When antipolar o-Hf₀.₅Zr₀.₅O₂ (Pbca) with 6.25% of cation sites occupied by Ge and 6.25% by Ti (zero external stress, random alloy modelled by one Hf₁₄Zr₁₄Ge₂Ti₂O₆₄ SQS) is calculated with r2SCAN+rVV10, the mean net Bader charge of Ge is 2.49 e, the mean net Bader charge of Hf is 2.73 e, the mean net Bader charge of Zr is 2.69 e, the mean net Bader charge of Ti is 2.35 e and the mean net Bader charge of O is -1.34 e.